First-principles data

crystal  space group  method  result
Ag7Te  Fm-3m  DFT (r2SCAN)  unscreened Drude plasma energy 5.16 eV; plasmonic quality factor −ε_1/ε_2 at 633 nm 1.5; total solar absorptance of an opaque surface 26 %; VLT (10 nm film) 35 %; average interband ε₂ between 800 and 2500 nm 59
CuKPaS4  P21/m  DFT (r2SCAN)  unscreened Drude plasma energy 2.53 eV; unscreened plasma energy (minimum over polarisation directions) 0.06 eV; lowest volume plasmon energy E_p 15.50 eV; interband threshold energy E_ib 0.74 eV; total solar absorptance of an opaque surface 65 %; VLT (10 nm film) 45 %
CoGe2Y  Cmcm  DFT (r2SCAN)  unscreened Drude plasma energy 4.64 eV; unscreened plasma energy (minimum over polarisation directions) 2.79 eV; lowest volume plasmon energy E_p 16.76 eV; total solar absorptance of an opaque surface 48 %; VLT (10 nm film) 36 %; width of the hyperbolic region 0.00 eV
ZrPtAl2  Cmcm  DFT (r2SCAN)  unscreened Drude plasma energy 4.04 eV; unscreened plasma energy (minimum over polarisation directions) 3.74 eV; lowest volume plasmon energy E_p 16.94 eV; total solar absorptance of an opaque surface 45 %; VLT (10 nm film) 21 %; width of the hyperbolic region 0.00 eV